Compound	Space group	Method	Formation energy [eV per atom]
CuGa2AsTe2	I-4m2	r2SCAN meta-GGA	-0.36
Na3AsS4	I-43m	r2SCAN meta-GGA	-0.92
rock-salt LuTe	Fm-3m	r2SCAN meta-GGA	-1.23
NaZn2GaSe4	I-4	r2SCAN+rVV10	-0.84
NbCuSi	P4/nmm	r2SCAN meta-GGA	-0.53
Ga3VO7	R3m	r2SCAN meta-GGA	-2.20
Nb4GaC2	P63/mmc	r2SCAN meta-GGA	-0.55
RbSrBr3	Cmcm	r2SCAN+rVV10	-2.26
Cu2ZnSiS4	Pmn21	HSE06 hybrid DFT	-0.70
Zr2TiN2	R-3m	r2SCAN meta-GGA	-1.52
Rb2CoF4	I4/mmm	r2SCAN meta-GGA	-2.70
FePt5	Cmmm	r2SCAN+rVV10	-0.22